Calculated properties

At the r2SCAN level, Fe on the Pd site (Fe_Pd) in CoPdNi2 in P-6m2 (1 in 9) (remark: doubtful) shows a cell spin magnetic moment of 37.61 μB.

At the PBEsol+SOC level, Mo on the Bi site (Mo_Bi) (6-fold site) in triclinic bismuth orthoniobate (1 in 4) shows a cell spin magnetic moment of 2.978 μB, a highest spin magnetic moment among all atomic sites of 2.301 μB and a maximum absolute local orbital moment of 0.097 μB.

At the r2SCAN+rVV10 level, Pb on the vanadium site (Pb_V) in Cs2VBr6 in Fm-3m (1 in 4) shows a cell spin magnetic moment of 3 μB and a highest spin magnetic moment among all atomic sites of 1.169 μB.

At the r2SCAN level, a neutral Sr vacancy (V_Sr) (site 2 of 2) in Sr3Al2MoO9 in P-3m1 (45-atom cell) shows a cell spin magnetic moment of 2 μB and a highest spin magnetic moment among all atomic sites of 0.326 μB.

At the LC-ωPBE level, Mo on the Sn site (Mo_Sn) in cubic tin monotelluride (1 in 16) shows a cell spin magnetic moment of 4 μB and a highest spin magnetic moment among all atomic sites of 2.697 μB.

At the r2SCAN+rVV10 level, Bi on the Ca site (Bi_Ca) in CaLa2Se4 in P2/m (1 in 4) (remark: doubtful) shows a cell spin magnetic moment of 0.000 μB and a highest spin magnetic moment among all atomic sites of 0.000 μB.

At the PBEsol level, Sr on the Na site (Sr_Na) (site 1 of 3) in Na2UF6 in P-3 (1 in 8) shows a cell spin magnetic moment of 9 μB and a highest spin magnetic moment among all atomic sites of 1.919 μB.

According to PBEsol, a neutral P vacancy (V_P) (next to 4 Al) in ordered Ga0.25Al0.75P in Amm2 (32-atom cell) (remark: doubtful: the moment doesn't fit the electron count, so bands are partly filled on this k-mesh) has a cell spin magnetic moment of 0.865 μB and a highest spin magnetic moment among all atomic sites of 0.056 μB.

At the r2SCAN+rVV10 level, Ir on the Pb site (Ir_Pb) in galena (lead sulphide) (6.25% Ir) (remark: doubtful) shows a cell spin magnetic moment of 0.999 μB and a highest spin magnetic moment among all atomic sites of 0.294 μB.

At the r2SCAN+rVV10 level, Al substituting for Zn in Sc4Co3Zn in P4/mmm (1 in 4) (remark: doubtful) shows a cell spin magnetic moment of 3.797 μB.

According to r2SCAN, Ga substituting for Zn in Rb2MgZnF6 in P4/mmm (1 in 4) has a cell spin magnetic moment of 1 μB and a highest spin magnetic moment among all atomic sites of 0.509 μB.

According to PBEsol, Sb on the Ga site (Sb_Ga) in WZ gallium(III) arsenide (1 in 18) (remark: doubtful) has a cell spin magnetic moment of 0.221 μB and a highest spin magnetic moment among all atomic sites of 0.018 μB.

At the PBEsol+U level, a neutral Li interstitial in AmCl3 in P63/m (24-atom cell) shows a cell spin magnetic moment of 37 μB and a highest spin magnetic moment among all atomic sites of 5.903 μB.

According to LDA+SOC, Br substituting for S in ReSSe in I-4m2 (1 in 8) (remark: doubtful: the moment doesn't fit the electron count, so bands are partly filled on this k-mesh) has a cell spin magnetic moment of 0.782 μB, a highest spin magnetic moment among all atomic sites of 0.182 μB and a maximum absolute local orbital moment of 0.037 μB.

At the PBEsol+SOC level, Co substituting for Si (site 3 of 3) in HP2-SiS2 in P21/c (1 in 12) shows a cell spin magnetic moment of 2.967 μB, a highest spin magnetic moment among all atomic sites of 1.833 μB and a maximum absolute local orbital moment of 0.061 μB.

According to revM06, Ce on the La site (Ce_La) in BaLa2ZnS5 in I4/mcm (1 in 8) has a cell spin magnetic moment of 1 μB and a highest spin magnetic moment among all atomic sites of 1.010 μB.

According to r2SCAN+rVV10, In on the Cd site (In_Cd) (next to 3 S and 1 Te) in Cd2Zn4S3Te3 in P3m1 (1 in 8) (remark: doubtful: the moment doesn't fit the electron count, so bands are partly filled on this k-mesh) has a cell spin magnetic moment of 0.778 μB and a highest spin magnetic moment among all atomic sites of 0.138 μB.

According to r2SCAN-L, Pb on the Sb site (Pb_Sb) (9-fold site) in CaCo6Sb4 in P-6m2 (1 in 12) (remark: doubtful) has a cell spin magnetic moment of 8.489 μB and a highest spin magnetic moment among all atomic sites of 0.577 μB.

According to rVV10, Ir on the Ga site (Ir_Ga) (site 1 of 2) in ε-gallium(II) selenide (1 in 16) (remark: doubtful) has a cell spin magnetic moment of 0.222 μB and a highest spin magnetic moment among all atomic sites of 0.122 μB.

At the HLE16 level, Pt on the vanadium site (Pt_V) in B-vanadia (25% Pt) shows a cell spin magnetic moment of 1 μB and a highest spin magnetic moment among all atomic sites of 0.623 μB.

According to PBEsol, a neutral Rb vacancy (V_Rb) in KRbU2O6 in Fm-3m (40-atom cell) has a cell spin magnetic moment of 7 μB and a highest spin magnetic moment among all atomic sites of 0.742 μB.

According to SCAN, a neutral Br antisite on the Ag site (Br_Ag) (4-fold site) in CsAgBr2Cl in I4/mmm (30-atom cell) (remark: doubtful: the moment doesn't fit the electron count, so bands are partly filled on this k-mesh) has a cell spin magnetic moment of 0.517 μB and a highest spin magnetic moment among all atomic sites of 0.064 μB.

At the r2SCAN level, Pb on the Sc site (Pb_Sc) (site 3 of 3) in Sc3InAl3N7 in Cm (1 in 9) shows a cell spin magnetic moment of 1 μB and a highest spin magnetic moment among all atomic sites of 0.186 μB.

According to MS0, Se on the P site (Se_P) in K2AuP in Cmcm (1 in 8) (remark: doubtful) has a cell spin magnetic moment of 0.014 μB and a highest spin magnetic moment among all atomic sites of 0.000 μB.